First-principles data

YAu3 (Pmmn) / r2SCAN+rVV10, corrected for spin-orbit coupling / heat of formation: -0.75 eV per atom